DFT results

Q: What does PBEsol give for L12 Fe3Ni [Pm-3m]?
A: The unit-cell parameter a is 3.501 Å, the density is 8.753 g cm⁻³, the mean nearest-neighbour distance is 2.476 Å and the closest atom–atom distance is 2.476 Å.

Q: What does HSE06+D3(BJ) give for N at the S position (site 3 of 3) in Ta₂WS₅Se [Cm] (substitution level 1/20)?
A: The substitutional energy is 1.85 eV.

Q: What does PET-OMat-S (machine-learned potential) give for Nb₆Zn₂MgIn₃ [I4mm]?
A: The heat of formation is 0.01 eV atom⁻¹.

Task: estimate the HSEsol+SOC result for the (112̄0) surface plane of InAl₃N₄ [R3m] (d_slab = 8.0 Å).
Answer: electron affinity (EA) 3.53 eV